Formula; Symmetry; Case; Method; Remark; Specific surface energy [J/m^2]
La2Pd2Au3(001) surface; No. 12; 20.1-Å-thick slab; HSEsol; doubtful: it includes the strain energy of another functional's geometry; 1.29
NiTi(010) surface; No. 62; 8.1-Å-thick slab; r2SCAN+rVV10; -; 2.66
Y3PdAg2(11-20) surface; No. 164; 10.0-Å-thick slab; HSEsol; doubtful: it includes the strain energy of another functional's geometry; 1.11
MoRh2Al(110) surface; No. 123; 9.9-Å-thick slab; r²SCAN; -; 2.63
La2AuP2O; C2/m; (110) surface, 11.9 Å film; HSEsol+SOC; doubtful: it includes the strain energy of another functional's geometry; 1.22
Ir6NiGa5; Immm; (001) surface, 12.7 Å film; PBEsol; -; 1.56
ZrCuGe(001) surface; No. 129; 6.7-Å-thick slab; HSE06; doubtful: it includes the strain energy of another functional's geometry; 2.10
YAgSe2(001) surface; No. 113; 4.3-Å-thick slab; SevenNet-0+D3(BJ) (machine-learned potential); -; 0.51
RuPtNi2Al2(110) surface; No. 99; 7.9-Å-thick slab; PET-OMat-S (machine-learned potential); -; 1.80
Hf2IrSi2(100) surface; No. 127; 12.4-Å-thick slab; PBEsol; -; 2.29
TiNi5(010) surface; No. 65; 21.1-Å-thick slab; LDA; doubtful: it includes the strain energy of another functional's geometry; 2.98
Nb2W2Mo(010) surface; No. 42; 6.8-Å-thick slab; PBEsol; -; 3.10
CsPo; P63/mmc; (11-20) surface, 9.3 Å film; r²SCAN; -; 0.24
MnFeAl; I4mm; (110) surface, 9.4 Å film; PBEsol; doubtful; 2.61
Ga2BP3; P3m1; (11-20) surface, 7.3 Å film; PET-OMat-S (machine-learned potential); -; 0.55
Ti2TaGe6(001) surface; No. 21; 6.7-Å-thick slab; PET-OMAD-S (machine-learned potential); -; 1.54
Sr2PtZn(010) surface; No. 11; 4.4-Å-thick slab; PBEsol; -; 0.63
FePt4Zn(110) surface; No. 123; 7.7-Å-thick slab; HSE06; doubtful: it includes the strain energy of another functional's geometry; 1.92
GaAl3P2Sb2; Cm; (010) surface, 10.3 Å film; TM; doubtful: it includes the strain energy of another functional's geometry; 0.69
GaAl2BN4(100) surface; No. 82; 4.2-Å-thick slab; HSE06; doubtful: it includes the strain energy of another functional's geometry; 2.05
C40 NbSi2; P6222; (0001) surface, 13.1 Å film; r2SCAN+rVV10; doubtful: it includes the strain energy of another functional's geometry; 2.63
Sc3Au2CuZn3(10-10) surface; No. 189; 12.2-Å-thick slab; PBEsol; -; 1.66
MgSnGe2O6(001) surface; No. 15; 5.4-Å-thick slab; HSE06; -; 0.55
AuAgCuIn(11-20) surface; No. 156; 4.5-Å-thick slab; HSE06; doubtful: it includes the strain energy of another functional's geometry; 0.74